Simulation summary

Calculations on ordered In₀.₅AlGa₀.₅O₃ (space group R3) with PBE yield a cell volume per atom of 10.1 Å³/atom.